RbPbCl₃ in P4/mbm, #127, temperature: 800; PET-MAD, by classical dynamics at 300 K; linear thermal expansion at 300 K in dynamics under a universal potential 52.1 10⁻⁶/K
Ba₃Ga₄O₉ in C2, #5, temperature: 1200; PET-MAD, by classical dynamics at 300 K; linear thermal expansion at 300 K in dynamics under a universal potential 10.4 10⁻⁶/K
HfPtCu in Cmcm, #63, temperature: 1600; PET-MAD, by classical dynamics at 300 K; linear thermal expansion at 300 K in dynamics under a universal potential 9.9 10⁻⁶/K
Ti3Ni3GaSi2 in P-62m, temperature: 1200; PET-MAD, by classical dynamics at 300 K; linear thermal expansion at 300 K in dynamics under a universal potential 9.9 10⁻⁶/K
Co3O4 in Cmmm, temperature: 1200; PET-OMat, by classical dynamics at 300 K; linear thermal expansion at 300 K in dynamics under a universal potential 10.5 10⁻⁶/K
La2InSn2 in P4/mbm, temperature: 1200; PET-MAD, by classical dynamics at 300 K; linear thermal expansion at 300 K in dynamics under a universal potential 15.3 10⁻⁶/K
Zr₂TiSi₆ in Cmcm, #63, temperature: 1600; PET-MAD, by classical dynamics at 300 K; linear thermal expansion at 300 K in dynamics under a universal potential 11.0 10⁻⁶/K
monoclinic Pm₂O₃, temperature: 1600; PET-OMat, by classical dynamics at 300 K; linear thermal expansion at 300 K in dynamics under a universal potential 12.1 10⁻⁶/K